Formula, Case, Method, Remark, Result
amorphous In-Zn oxide (In:Zn = 2:1), "In atom (bonded to 5 O; 3.00 Å from the defect) at interstitial H (charge -1; as a hydroxyl; nearest metals Zn at 2.4 Å, In at 2.8 Å, In at 2.9 Å, In at 3.0 Å and In at 3.1 Å)", HSE06 on r2SCAN geometries, "such values missed their lab check, which had only other elements; a learned potential made the glass; metals trap two of the electrons, and in HSE06 such forms are almost never as stable as charge +1", ¹¹⁵In quadrupole coupling C_Q (eQV_zz/h) 402 MHz
amorphous indium gallium zinc oxide with an atomic ratio of In:Ga:Zn = 4:1:1, "In atom (bonded to 5 O; to 4 O without the defect; 3.45 Å from the defect) at interstitial H (charge -1; as H on metal; nearest metals Zn at 1.7 Å, In at 1.8 Å, Ga at 2.8 Å, In at 3.3 Å and In at 3.4 Å)", r2SCAN meta-GGA, "such values missed their lab check, which had only other elements; a learned potential made the glass; usually not the lowest form at this charge", ¹¹⁵In quadrupole coupling C_Q (eQV_zz/h) 126 MHz; asymmetry parameter η of the electric field gradient tensor 0.74
amorphous ternary oxide containing indium and gallium in a mole ratio of 3 to 1, "In atom (bonded to 5 O; to 6 O without the defect; 2.26 Å from the defect) at an O vacancy (charge +2; the missing O was bonded to 2 In and 1 Ga; nearest metals In at 2.3 Å, Ga at 2.3 Å, In at 2.4 Å, Ga at 3.2 Å and In at 3.4 Å)", r2SCAN meta-GGA, "such values missed their lab check, which had only other elements; a learned potential made the glass; includes a lasting rearrangement of the glass", ¹¹⁵In quadrupole coupling C_Q (eQV_zz/h) 313 MHz; asymmetry parameter η of the electric field gradient tensor 0.68
amorphous ternary oxide containing indium and gallium in a mole ratio of 2 to 1, "In atom (bonded to 6 O; to 5 O without the defect; 2.72 Å from the defect) at an O vacancy holding one H (charge +1; as H on metal; the missing O was bonded to 2 In and 2 Ga; nearest metals Ga at 1.8 Å, Ga at 2.6 Å, In at 2.7 Å, Ga at 3.5 Å and Ga at 3.5 Å)", r2SCAN meta-GGA, "such values missed their lab check, which had only other elements; a learned potential made the glass; includes a lasting rearrangement of the glass", ¹¹⁵In quadrupole coupling C_Q (eQV_zz/h) -403 MHz; asymmetry parameter η of the electric field gradient tensor 0.52
amorphous In-Ga oxide (In:Ga = 1:1), "In atom (bonded to 5 O; 3.28 Å from the defect) at an O vacancy (charge 0; the missing O was bonded to 3 In and 1 Ga; nearest metals Ga at 1.6 Å, In at 2.1 Å, In at 2.3 Å, In at 2.6 Å and In at 3.2 Å)", LAK on r2SCAN geometries, "such values missed their lab check, which had only other elements; a learned potential made the glass", ¹¹⁵In quadrupole coupling C_Q (eQV_zz/h) 290 MHz
amorphous ternary oxide containing indium and zinc in a mole ratio of 1 to 1, "In atom (bonded to 5 O; 3.54 Å from the defect) at interstitial H (charge -1; as H on metal; nearest metals Zn at 1.7 Å, Zn at 1.8 Å, Zn at 2.8 Å, Zn at 3.1 Å and In at 3.5 Å)", r2SCAN meta-GGA, "such values missed their lab check, which had only other elements; a learned potential made the glass; usually not the lowest form at this charge", ¹¹⁵In quadrupole coupling C_Q (eQV_zz/h) 207 MHz; asymmetry parameter η of the electric field gradient tensor 0.50
amorphous In-Zn oxide (In:Zn = 5:1), "In atom (bonded to 6 O; 3.32 Å from the defect) at an O vacancy with one H 2.1 Å away (charge -1; as H on metal; the missing O was bonded to 3 In; the metals nearest to the vacant site are In at 1.7 Å, In at 1.8 Å, In at 2.2 Å, In at 3.6 Å and In at 3.9 Å)", LAK on r2SCAN geometries, "such values missed their lab check, which had only other elements; a learned potential made the glass; the structure isn't a minimum in HSE06; metals trap two of the electrons, and in HSE06 such forms are almost never as stable as charge +1", ¹¹⁵In quadrupole coupling C_Q (eQV_zz/h) 276 MHz
amorphous indium gallium zinc oxide with an atomic ratio of In:Ga:Zn = 2:3:1, "In atom (bonded to 6 O; 3.50 Å from the defect) at an O vacancy with one H 2.0 Å away (charge -1; as H on metal; the missing O was bonded to 1 In and 2 Ga; the metals nearest to the vacant site are In at 1.5 Å, Ga at 2.0 Å, Ga at 2.6 Å, Zn at 3.3 Å and Ga at 3.4 Å)", r2SCAN meta-GGA, "such values missed their lab check, which had only other elements; a learned potential made the glass; it may ionize in a larger cell; metals trap two of the electrons, and in HSE06 such forms are almost never as stable as charge +1", ¹¹⁵In quadrupole coupling C_Q (eQV_zz/h) -102 MHz; asymmetry parameter η of the electric field gradient tensor 0.67
amorphous indium gallium zinc oxide with an atomic ratio of In:Ga:Zn = 3:2:1, "In atom (bonded to 5 O and 1 H; to 6 O without the defect; 2.19 Å from the defect) at an O vacancy holding one H (charge -1; as H on metal; the missing O was bonded to 2 In and 1 Ga; nearest metals Ga at 1.9 Å, In at 2.3 Å, In at 2.3 Å, In at 3.3 Å and In at 3.5 Å)", r2SCAN meta-GGA, "such values missed their lab check, which had only other elements; a learned potential made the glass; it may ionize in a larger cell; metals trap two of the electrons, and in HSE06 such forms are almost never as stable as charge +1", ¹¹⁵In quadrupole coupling C_Q (eQV_zz/h) 169 MHz; asymmetry parameter η of the electric field gradient tensor 0.73
amorphous In-Zn oxide (In:Zn = 1:3), "In atom (with a share of the trapped electrons; neighbours O at 2.20, 2.25, 2.26, 2.27 and 2.38 Å; nearest metal Zn at 2.72 Å; 2.13 Å from the defect) at an O vacancy with one H 3.5 Å away (charge -1; as H on metal; the missing O was bonded to 1 In and 3 Zn; the metals nearest to the vacant site are Zn at 1.5 Å, Zn at 2.0 Å, Zn at 2.1 Å, In at 2.1 Å and In at 3.5 Å)", HSE06 on r2SCAN geometries, "such values missed their lab check, which had only other elements; a learned potential made the glass; it may ionize in a larger cell; metals trap two of the electrons, and in HSE06 such forms are almost never as stable as charge +1; the sign means little, as η is near 1", ¹¹⁵In quadrupole coupling C_Q (eQV_zz/h) 176 MHz; asymmetry parameter η of the electric field gradient tensor 0.94
amorphous In-Ga-Zn oxide (In:Ga:Zn = 2:1:3), "In atom (bonded to 6 O; 2.75 Å from the defect) at interstitial H (charge -1; as a hydroxyl; nearest metals Zn at 2.5 Å, In at 2.5 Å, Zn at 2.5 Å, Zn at 2.6 Å and In at 2.7 Å)", r2SCAN meta-GGA, "such values missed their lab check, which had only other elements; a learned potential made the glass; it may ionize in a larger cell; metals trap two of the electrons, and in HSE06 such forms are almost never as stable as charge +1; the sign means little, as η is near 1", ¹¹⁵In quadrupole coupling C_Q (eQV_zz/h) 213 MHz; asymmetry parameter η of the electric field gradient tensor 0.92
"InGaZnO4 (amorphous, quench rate = 270 K/ps)", "In atom (bonded to 5 O; to 6 O without the defect; 2.29 Å from the defect) at an O vacancy with one H 2.3 Å away (charge -1; as H on metal; the missing O was bonded to 2 In and 2 Zn; the metals nearest to the vacant site are Zn at 1.6 Å, In at 1.8 Å, Zn at 1.9 Å, In at 2.3 Å and Ga at 3.4 Å)", HSE06 on r2SCAN geometries, "such values missed their lab check, which had only other elements; a learned potential made the glass; it may ionize in a larger cell; metals trap two of the electrons, and in HSE06 such forms are almost never as stable as charge +1", ¹¹⁵In quadrupole coupling C_Q (eQV_zz/h) 256 MHz
amorphous In-Ga-Zn oxide (In:Ga:Zn = 2:1:1), "In atom (bonded to 5 O; 3.02 Å from the defect) at an O vacancy holding one H (charge +1; as H on metal; the missing O was bonded to 1 In and 2 Ga; nearest metals Ga at 1.7 Å, Ga at 2.2 Å, In at 2.3 Å, In at 3.0 Å and Zn at 3.4 Å)", r2SCAN meta-GGA, "such values missed their lab check, which had only other elements; a learned potential made the glass; the sign means little, as η is near 1", ¹¹⁵In quadrupole coupling C_Q (eQV_zz/h) -194 MHz; asymmetry parameter η of the electric field gradient tensor 0.97
amorphous In-Zn oxide (In:Zn = 1:2), "In atom (bonded to 5 O; to 6 O without the defect; 2.65 Å from the defect) at an O vacancy with two H 4.3 Å away (charge 0; as two H on metals; the missing O was bonded to 4 In; the metals nearest to the vacant site are In at 2.2 Å, In at 2.7 Å, In at 2.7 Å, In at 2.9 Å and Zn at 3.0 Å)", HSE06 on r2SCAN geometries, "such values missed their lab check, which had only other elements; a learned potential made the glass; includes a lasting rearrangement of the glass", ¹¹⁵In quadrupole coupling C_Q (eQV_zz/h) 362 MHz
amorphous ternary oxide containing indium and gallium in a mole ratio of 1 to 2, "In atom (bonded to 6 O; 3.25 Å from the defect) at an O vacancy holding one H (charge -1; as H on metal; the missing O was bonded to 1 In and 3 Ga; nearest metals Ga at 1.7 Å, Ga at 1.9 Å, Ga at 2.2 Å, In at 2.5 Å and Ga at 3.4 Å)", r2SCAN meta-GGA, "such values missed their lab check, which had only other elements; a learned potential made the glass; it may ionize in a larger cell; metals trap two of the electrons, and in HSE06 such forms are almost never as stable as charge +1", ¹¹⁵In quadrupole coupling C_Q (eQV_zz/h) -170 MHz; asymmetry parameter η of the electric field gradient tensor 0.20
amorphous indium gallium zinc oxide with an atomic ratio of In:Ga:Zn = 5:1:3, "In atom (with a share of the trapped electrons; neighbours O at 2.16, 2.33, 2.41 and 2.51 Å; nearest metal In at 2.86 Å; 2.0 Å from the defect) at an O vacancy holding one H (charge -1; as H on metal; the missing O was bonded to 3 In and 1 Zn; nearest metals In at 2.0 Å, In at 2.0 Å, Zn at 2.3 Å, In at 2.5 Å and In at 3.7 Å)", r2SCAN meta-GGA, "such values missed their lab check, which had only other elements; a learned potential made the glass; it may ionize in a larger cell; metals trap two of the electrons, and in HSE06 such forms are almost never as stable as charge +1", ¹¹⁵In quadrupole coupling C_Q (eQV_zz/h) -320 MHz; asymmetry parameter η of the electric field gradient tensor 0.57
amorphous In-Ga-Zn oxide (In:Ga:Zn = 3:1:1), "In atom (bonded to 5 O at 2.06 to 2.41 Å), defect-free, quenched sample 7", r2SCAN with semicore states, "such values missed their lab check, which had only other elements; a learned potential made the glass; the sign means little, as η is near 1", ¹¹⁵In quadrupole coupling C_Q (eQV_zz/h) -250 MHz